At the r2SCAN on HSE06 geometries level, C on O's site next to Zn on Al's site in alpha-Al2O3 in R-3c (charge -1, spin 1, about C1 symmetry, nucleus: Al with 5 O at 1.86 to 1.99 Å and 1 C at 1.94 Å, 1.94 Å from the atom with the most spin) (remark: the isotropic part lacks core polarization) shows an isotropic component of the aluminum-27 hyperfine interaction of 24.8 MHz and a ²⁷Al dipolar hyperfine coupling b (A_∥ = a_iso + 2b) of 4.86 MHz.
At the r2SCAN on HSE06 geometries level, S on N's site next to a vacancy of Al in wurtzite AlN in P63mc (charge +1, spin 3/2, about Cs symmetry, nucleus: Al with 4 N at 1.88 to 1.89 Å, 1.88 Å from the atom with the most spin, mean of 2 alike, the higher in isotropic coupling's size of 2 such) (remark: the ground state is unsure; the isotropic part lacks core polarization) shows an isotropic component of the aluminum-27 hyperfine interaction of -10.1 MHz and a ²⁷Al dipolar hyperfine coupling b (A_∥ = a_iso + 2b) of 0.25 MHz.